Calculated properties

- Ta4Mn (space group I4/m), (110) surface, 15.3 Å film: HSE (remark: doubtful: it includes the strain energy of another functional's geometry) surface energy 2.93 J/m2
- (001)-oriented Fe4Pd4Ni surface (space group I4/mmm, no. 139), 3.6 Å film: HSE (remark: doubtful: it includes the strain energy of another functional's geometry) surface energy 1.56 J/m2
- K5LiSb2 (space group R-3m), (10-10) surface, 8.6 Å film: r²SCAN surface energy 0.37 J/m2
- (010)-oriented Sc2CoSiGe surface (space group C2/m, no. 12), 3.9 Å film: GAM (remark: doubtful: it includes the strain energy of another functional's geometry) surface energy 2.02 J/m2
- Cu2Ge (space group P4/nmm), (001) surface, 11.9 Å film: r²SCAN surface energy 0.93 J/m2
- (010)-oriented WVO4 surface (space group Pmn2_1, no. 31), 9.4 Å film: r2SCAN+rVV10 (remark: doubtful: it includes the strain energy of another functional's geometry) surface energy 1.42 J/m2
- (110)-oriented Y4Au3Zn surface (space group P4/mmm, no. 123), 7.5 Å film: HSE (remark: doubtful: it includes the strain energy of another functional's geometry) surface energy 1.11 J/m2
- (110)-oriented InSn surface (space group I4_1/amd, no. 141), 6.9 Å film: BEEF-vdW (remark: doubtful: it includes the strain energy of another functional's geometry) surface energy 0.30 J/m2
- (010)-oriented La2ZnSi surface (space group P2_1/m, no. 11), 10.3 Å film: GGA-PBEsol surface energy 1.09 J/m2
- (11-20)-oriented CaYCu2Ge2 surface (space group P-3m1, no. 164), 4.2 Å film: GGA-PBEsol surface energy 1.33 J/m2
- (11-20)-oriented Ta4CN3 surface (space group P-6m2, no. 187), 4.4 Å film: PET-MAD-S 1.6 (machine-learned potential) surface energy 3.46 J/m2
- (101)-oriented Cr3Mn4 surface (space group I4/mmm, no. 139), 8.2 Å film: rev-vdW-DF2 (remark: doubtful: it includes the strain energy of another functional's geometry) surface energy 3.49 J/m2
- (11-20)-oriented VZrCN surface (space group R-3m, no. 166), 7.7 Å film: HSE (remark: doubtful: it includes the strain energy of another functional's geometry) surface energy 2.38 J/m2
- (001)-oriented TiAl2 surface (space group I4_1/amd, no. 141), 18.1 Å film: EAM (force field) surface energy 1.09 J/m2
- (100)-oriented Y2ZrCo2 surface (space group Immm, no. 71), 7.5 Å film: optPBE-vdW (remark: doubtful: it includes the strain energy of another functional's geometry) surface energy 1.48 J/m2
- MgZrAg (space group P4/nmm), (100) surface, 11.5 Å film: r²SCAN surface energy 1.42 J/m2
- (001)-oriented Ir2Rh surface (space group I4_1/amd, no. 141), 17.2 Å film: optB86b-vdW (remark: doubtful: it includes the strain energy of another functional's geometry) surface energy 3.11 J/m2
- (100)-oriented TiIr2Ga surface (space group I4/mmm, no. 139), 6.1 Å film: WC (remark: doubtful: it includes the strain energy of another functional's geometry) surface energy 2.72 J/m2
- (11-20)-oriented LaScO3 surface (space group P-6m2, no. 187), 14.8 Å film: mBEEF (remark: doubtful: it includes the strain energy of another functional's geometry) surface energy 1.62 J/m2
- (100)-oriented LaSc2Ga4 surface (space group Immm, no. 71), 4.1 Å film: GGA-PBEsol surface energy 1.36 J/m2
- (010)-oriented Sr2ZrSnO6 surface (space group P2_1/c, no. 14), 11.5 Å film: rigid-ion Morse (force field) surface energy 1.79 J/m2
- Zr4CoGa (space group P4/mcc), (101) surface, 6.2 Å film: HSE (remark: doubtful: it includes the strain energy of another functional's geometry) surface energy 1.73 J/m2
- (101)-oriented K2MnCl4Br2 surface (space group I4/mmm, no. 139), 11.3 Å film: GGA-PBEsol surface energy 0.07 J/m2
- (11-20)-oriented MgO surface (space group P6_3mc, no. 186), 4.9 Å film: TM (remark: doubtful: it includes the strain energy of another functional's geometry) surface energy 1.59 J/m2; vs measured: MgO (Fm-3m): mean surface energy 1 J/m² (298 K, in vacuum or inert gas)